First-principles data

[r²SCAN+rVV10] RuO4 adsorbed on Ru(0001), with a quarter layer of O in hcp hollows (2×2), coverage 0.99 per nm², intact (remark: partly dissociated, with a bond stretched by over 18%; at best metastable, as a reacted form is lower in r2SCAN+rVV10): length of the shortest adsorbate-to-surface O-Ru bond = 2.08 Å, maximum adsorption-induced Ru–O bond length change = 0.307 Å